Calculated properties

formula, space group, case, functional, remark, result
AuCu₅, Cmmm, "neutral Cu vacancy (site 2 of 3), periodic cell with 36 atoms", DFT-HSE06, -, density of states within about 0.4 eV of the Fermi energy 0.223 states/eV per atom
Sc2Pd2Ge3, P21/m, "neutral Sc vacancy (12-fold site), 28-atom cell", DFT-PBEsol, -, density of states within about 0.4 eV of the Fermi energy 0.463 states/eV per atom
Cu₂PtNiAl₄, P4/mmm, -, DFT-HSE06, -, density of states within about 0.4 eV of the Fermi energy 0.185 states/eV per atom; ΔE_mix vs. P4/mmm Pt₃NiAl₄ and P4/mmm Cu₃NiAl₄ -37.03 meV/atom
inverse Heusler Mn2CoGe, F-43m, "Pt substituting for Co, 1 in 8", DFT-PBEsol, doubtful, density of states within about 0.4 eV of the Fermi energy 0.754 states/eV per atom; spin polarisation near the Fermi level 66.77 %; M_tot per cell 25.01 Bohr magnetons; largest atomic spin magnetic moment 2.676 Bohr magnetons
La₂RhSi₃, P6/mmm, -, r²SCAN+SOC, -, density of states within about 0.4 eV of the Fermi energy 0.431 states/eV per atom
Zr₅AgIn₃, P6₃/mcm, "neutral Zr vacancy (14-fold site), periodic cell with 36 atoms", DFT-HSE06, -, density of states within about 0.4 eV of the Fermi energy 0.620 states/eV per atom
Mg₃AgIn₁₂, P4/mmm, -, DFT (LDA), -, density of states within about 0.4 eV of the Fermi energy 0.420 states/eV per atom
spinel MgV2O4, Fd-3m, "Ru substituting for Mg, 1 in 4", optB88-vdW, not the ground state; doubtful, density of states within about 0.4 eV of the Fermi energy 0.696 states/eV per atom; spin polarisation near the Fermi level 72.94 %; M_tot per cell 11.65 Bohr magnetons; largest atomic spin magnetic moment 2.271 Bohr magnetons
RuSn₂, I4/mcm, "Os at the Ru position, substitution level 1/8", mBEEF, -, density of states within about 0.4 eV of the Fermi energy 0.636 states/eV per atom
LaPtPdAl₂, P4/nmm, "neutral Al vacancy (5-fold site), periodic cell with 30 atoms", DFT-HSE06, -, density of states within about 0.4 eV of the Fermi energy 0.508 states/eV per atom
Ta4FeCu, P4/mcc, -, MS-B86bl, -, density of states within about 0.4 eV of the Fermi energy 1.072 states/eV per atom
AgAl6, R-3m, "neutral Al vacancy (site 3 of 3), 28-atom cell", r²SCAN+D3(BJ), -, density of states within about 0.4 eV of the Fermi energy 0.335 states/eV per atom